Crystal & Space group & System & Theory & Remark & Result \\
\hline
CoSi & P213 & Zr on Si's site & DFT (r2SCAN) & - & ΔV_rel, 216-site supercell 12.1 Å^3; d_min(defect–Co) 2.47 angstrom; Bader charge of the Zr defect atom 1.49 e \\
monoclinic HfO2 & No. 14 & tin replacing hafnium neighboring fluorine replacing oxygen, lowest-energy structure taken separately for each charge & DD-r²SCAN & not checked against measurements & Ω_rel for q = -1 with E_F at the valence-band maximum 14.8 Å^3; relaxation volume in charge state -1 with the Fermi level at the conduction band minimum 13.6 Å^3; formation energy shift per percent of tensile biaxial (001) strain, q = -1, at E_F = E_V -215 meV/%; strain derivative of the defect formation energy under uniaxial tension along [100], charge state -1, Fermi level at the VBM -128 meV/% \\
w-AlN & - & aluminum vacancy neighboring lanthanum replacing aluminum, at the global minimum of its migration energy profile & DFT-PBEsol & not checked against measurements & Ω_rel for q = -3 with E_F at the valence-band maximum 18.4 Å^3; relaxation volume in charge state -3 with the Fermi level at the conduction band minimum -1.4 Å^3 \\
InP & No. 216 & As substituting for P at an intrinsic stacking fault (ISF) on (111), net charge 0 e & r²SCAN (VASP) & - & relaxation volume Ω_rel in the bulk-like region distant from the fault 4.6 Å^3 \\
GaInO4Zn & No. 10 & gallium vacancy neighboring hafnium replacing indium, cation-ordered phase, lowest-total-energy configuration at each defect charge & DD-r²SCAN & not checked against measurements & Ω_rel for q = -2 with E_F at the valence-band maximum 1.7 Å^3; relaxation volume in charge state -2 with the Fermi level at the conduction band minimum -5.7 Å^3; formation energy shift per percent of tensile biaxial (001) strain, q = -2, at E_F = E_V -241 meV/%; strain derivative of the defect formation energy under uniaxial tension along [100], charge state -2, Fermi level at the VBM -32 meV/% \\
C & No. 227 & boron interstitial, at the global minimum of its migration energy profile & DFT-PBEsol & a rival form or path lies close; the same calculation in r2SCAN missed its lab check & Ω_rel for q = +1 with E_F at the valence-band maximum 11.1 Å^3; relaxation volume in charge state +1 with the Fermi level at the conduction band minimum 11.9 Å^3 \\
periclase (MgO) & - & gold replacing magnesium, lowest-energy structure taken separately for each charge & DFT (r2SCAN) & not checked against measurements & Ω_rel for q = -1 with E_F at the valence-band maximum 14.7 Å^3; relaxation volume in charge state -1 with the Fermi level at the conduction band minimum 4.9 Å^3; formation energy shift per percent of tensile biaxial (001) strain, q = -1, at E_F = E_V -213 meV/%; strain derivative of the defect formation energy under uniaxial tension along [110], charge state -1, Fermi level at the VBM -101 meV/% \\
α-Ti & P63/mmc & Li on Ti's site & DFT-PBEsol & this method missed its lab check & defect relaxation volume -2.0 Å^3; dE_f/dε for biaxial strain in the (001) plane, tension positive 19 meV/%; slope of defect formation energy vs. axial tensile strain, uniaxial stress in the [100] direction 5 meV/% \\